* gas-phase dissociation W(CO)5(SMe2) → W(CO)5 + Me2S: ωB97M-V//ωB97X-D3(BJ) (remark: not checked against measurements) bond dissociation energy D_0 1.58 eV
* gaseous Ru(acac)2, name: bis(acetylacetonato)ruthenium: G0W0@ωB97X-D3(BJ)//ωB97X-D3(BJ) (remark: not checked against measurements) ionisation energy of occupied level 19, counted from the highest, degenerate levels grouped 14.2 eV, ionisation energy of occupied level 20, counted from the highest, degenerate levels grouped 14.2 eV, ionisation energy of occupied level 21, counted from the highest, degenerate levels grouped 14.4 eV, ionisation energy of occupied level 22, counted from the highest, degenerate levels grouped 14.9 eV, ionisation energy of occupied level 23, counted from the highest, degenerate levels grouped 15.1 eV, ionisation energy of occupied level 24, counted from the highest, degenerate levels grouped 16.0 eV